[r²SCAN] CCd₂NNi₆ (P4/mmm): atomic volume = 11.2 Å3/atom
[r²SCAN] Al₂GeRu₃ (P3̄m1), (101̄2) face: surface energy per unit area = 2.20 J/m²
[r2SCAN+rVV10] AgBaLaSe₃ (Cmcm), (010) face: surface energy per unit area = 0.67 J/m²
[r²SCAN] HfAsTe (Immm), (011) surface: surface energy per unit area = 0.33 J/m²
[r2SCAN+rVV10] Ga₃Th₂Zn (Fmmm), (111) face: electron work function = 3.96 eV
[HSE06] Cs₈Mg₃Sn(SeO₄)₈·24H₂O (P1̄): computed energy gap = 4.47 eV
[the study of a defect (r2SCAN+rVV10, against HSE06's band edges)] defect chalcopyrite HgIn₂Te₄ (I4̄), Zn_In center: formation energy of the defect with the Fermi level at mid-gap, under growth conditions that favour it = 0.26 eV
[r²SCAN] Li₃Pb (Fm3̄m), (331) face (remark: perhaps lowered by a distortion): surface energy per unit area = 0.62 J/m²